First-principles data

| Crystal | Case | Method | Distance from Ru to N (the nearest N) [Å] | Stretching force constant between Ru and N (the nearest N) [eV/Å²] | Distance from Ru to N (the 2nd to 4th nearest N) [Å] | Stretching force constant between Ru and N (the 2nd to 4th nearest N) [eV/Å²] |
|---|---|---|---|---|---|---|
| w-aluminum nitride | Al-site Ru, q = -2, spin state 2S = 3 | PBEsol | 2.11 | 6.4 | 2.18 | 5.1 |